At the DFT-HSE06 level, Ga substituting for Si in tetragonal SiS2 [I-42d] (1 in 8) shows a theoretical widest band gap in the vicinity of the Fermi level of 4.064 eV, a theoretical energy of the lowest unoccupied state relative to the highest occupied state of 0.051 eV and a largest local spin magnetic moment μ$_{spin}$ of 0.090 μ_B.
At the rev-vdW-DF2 level, tetragonal TiNb$_2$Ru$_3$ [P4/mmm] shows a theoretical band gap of 0.00 eV.
According to HISS, RbSnInCl6 [P312] has a theoretical band gap of 4.22 eV.
At the DFT-r2SCAN level, tetragonal ordered In$_{0.6}$Ga$_{0.4}$Te(001) [I4/mmm] (15.0 Å thick film) shows an E$_{surf}$ of 0.26 J m⁻².
At the DFT-PBEsol level, palladium on the copper site in monoclinic Ca$_3$Cu$_2$Al$_7$ [C2/m] (substitution level 1/6) shows a unit-cell parameter a of 9.593 Å, a cell parameter along the b axis of 5.537 Å, a lattice parameter c of 9.113 Å, an average of the 6 shortest interatomic distances from the doping site of 2.562 Å and a relative change in volume per atom of 0.427 %.
At the r2SCAN+rVV10 level, silicon on the manganese site in Cu3Au-type MnPt$_3$ (substitution level 1/8) shows an energy of substitution of 0.87 eV.
At the DFT-r2SCAN level, the (010) surface of orthorhombic Cu2GeSe3 [Imm2] (17.5 Å film) shows a work function φ of 4.82 eV.
At the DFT-HSE06 level, Ba6Ni5O15 [R32] shows a theoretical widest band gap in the vicinity of the Fermi level of 2.492 eV, a theoretical energy of the lowest unoccupied state relative to the highest occupied state of 2.492 eV and a largest local spin magnetic moment μ$_{spin}$ of 1.729 μ_B.
At the DFT-PBEsol level, a (001)-oriented surface of monoclinic LaTiO$_3$ (lanthanum titanium trioxide) [C2/m] (5.8 Å thick film) shows an E$_{surf}$ of 1.43 J m⁻².
According to PBEsol+SOC, monoclinic IrCo$_7$Ni$_2$(100) [C2/m] (6.2 Å thick film) has a net magnetization of 1.38 μB per atom.
At the DFT-HSE06 level, tetragonal WCrCo$_2$ [P4/mmm] shows a N(E) within ~0.4 eV of E$_F$ of 0.437 states/eV per atom.
According to DFT-PBEsol, orthorhombic Fe$_2$Ir(001) [Cmcm] (6.0 Å thick film) (remark: not the ground state; doubtful) has an E$_{surf}$ of 2.76 J m⁻².
According to MACE-MPA-0 (machine-learned potential), hexagonal Hf$_4$BiAsP$_2$ [P$\bar{6}$m2] has an incompressibility of 130 GPa.
According to DFT-PBEsol, a neutral missing aluminum atom (8-fold site) in tetragonal RhAl$_3$ [P4$_2$/mnm] (supercell size: 32 atoms) has a N(E) within ~0.4 eV of E$_F$ of 0.300 states/eV per atom.
According to DFT-PBEsol, ruthenium on the tin site in ilmenite cadmium metastannate [R$\bar{3}$] (substitution level 1/8) has an energy of substitution of 2.85 eV.
According to DFT-PBEsol, chlorine on the carbon site (site 1 of 2) in rhombohedral Ti$_8$C$_4$N$_3$O [R$\bar{3}$m] (substitution level 1/8) has a N(E) within ~0.4 eV of E$_F$ of 0.366 states/eV per atom.
According to r2SCAN+SOC, tetragonal AgPbSeF(101) [P4/nmm] (11.2 Å thick film) has an ionization potential (IP) of 5.25 eV.
According to PBEsol+SOC, a slab model of the (0001) surface of Ru$_2$IrO$_6$ (approximately 8 Å thick, {111} in cubic notation, with sulfur replacing the outermost oxygen) has a N(E) within ~0.2 eV of E$_F$ of 0.567 states/eV per atom.
According to DFT-PBEsol, ruthenium on the tantalum site (site 1 of 2) in triclinic BiTaO$_4$ (bismuth orthotantalate) [P$\bar{1}$] (substitution level 1/4) (remark: doubtful: differences from other cells or methods may come from unequal k-meshes, smearings or other settings) has a largest local spin magnetic moment μ$_{spin}$ of 1.475 μ_B.
At the DFT-HSE06 level, arsenic on the germanium site in tetragonal BaMgAgGe$_2$ [I$\bar{4}$m2] (substitution level 1/10) shows a N(E) within ~0.4 eV of E$_F$ of 0.214 states/eV per atom.
According to DFT-PBEsol, Hf2ZrVN4 [R3m] has a lowest zone-center optical phonon frequency (negative if imaginary) of 101.9 cm⁻¹.
According to PET-OMat-S (machine-learned potential), monoclinic Sc$_2$Se$_3$ (scandium sesquiselenide) [P2$_1$/m] has a volume of 25.1 Å³/atom.
According to MN15-L, gold on the platinum site (site 1 of 3) in tetragonal La$_2$Pt$_4$Al$_3$Si [P$\bar{4}$m2] (substitution level 1/16) has a N(E) within ~0.4 eV of E$_F$ of 0.584 states/eV per atom.
According to DFT-r2SCAN, a neutral missing iridium atom (next to 4 Ir and 8 Rh) in tetragonal Ir$_3$Rh$_2$ [I4/mmm] (supercell size: 25 atoms, chemical potential limit: Rh-rich) has a defect formation energy of 1.52 eV.
At the DFT (LDA) level, a two-dimensional (2D) nanosheet of rhombohedral YHBrI [R3m] (3 layers thick) (remark: doubtful) shows a CBM depth below vacuum of 3.86 eV.
According to r2SCAN+D3(BJ), rhombohedral TaTe$_2$ (tantalum(IV) telluride) [R3m] has a formation energy of -0.39 eV/atom.
At the optB86b-vdW level, YMn2Si2 [I4/mmm] shows a N(E) within ~0.2 eV of E$_F$ of 0.536 states/eV per atom, a DOS spin polarization near E$_F$ of -4.94 % and a largest local spin magnetic moment μ$_{spin}$ of 1.744 μ_B. Experiment gives YMn2Si2 (I4/mmm) an ordered moment of 2.4 μB (for Mn).
At the DFT (LDA) level, monoclinic Sc$_2$Cu$_2$Zn$_3$(100) [C2/m] (4.2 Å thick film) shows a work function φ of 3.31 eV.
At the DFT-r2SCAN level, a neutral Ag-on-Co antisite in Sc5Co2Ag [Fmmm] (32-atom cell) shows an average outward movement of the atoms coordinating the defect site of 0.123 Å and a maximum host-atom displacement Δr$_{max}$ of 0.222 Å.
At the optB86b-vdW level, silicon on the phosphorus site in monoclinic Fe$_2$P$_2$O$_7$ (iron(II) diphosphate) [C2/m] (substitution level 1/6) (remark: doubtful: it includes the strain energy of another functional's geometry) shows an energy of substitution of -1.96 eV.
At the DFT-PBEsol level, aluminum on the gallium site (site 3 of 4) in triclinic ordered GaP$_{0.5}$As$_{0.5}$ [P1] (+2% biaxial strain in the (010) plane (cubic {110}), 1 in 16 substituted) shows a unit-cell parameter a of 3.884 Å, a cell parameter along the b axis of 6.909 Å, a lattice parameter c of 6.930 Å, an average of the 4 shortest interatomic distances from the doping site of 2.434 Å and a relative change in volume per atom of 0.043 %.
According to DFT-r2SCAN, orthorhombic AuIn$_3$(100) [Pmmn] (10.4 Å thick film) has a N(E) within ~0.2 eV of E$_F$ of 0.427 states/eV per atom.